Crystal & Symmetry & Functional & net spin moment [μ_B/atom] \\
\hline
BaCd4Al2 & I4/mmm & r²SCAN & 0.00 \\
Re2Al & I4/mmm & r²SCAN & 0.00 \\